Calculations on 5-atom Mo nanocluster on adsorbate-free beta-Si₃N₄(0001) (lowest total energy among the structures sampled, no cluster-surface reaction) with PBEsol (remark: the same calculation in r2SCAN+rVV10 missed its lab check; an atom lies within the surface; the surface is metastable, as it has a lower form) yield a cluster binding energy per atom vs. separated adatoms on the surface (positive = bound) of -0.04 eV, an E_detach (one atom to an isolated adatom) of -0.90 eV, an excess energy per atom relative to the bulk metal of 1.14 eV, an average binding energy per atom of the supported cluster, free-atom reference (positive = bound) of 5.98 eV and a ΔE of fission into supported clusters of size 3 and 2 of -1.79 eV.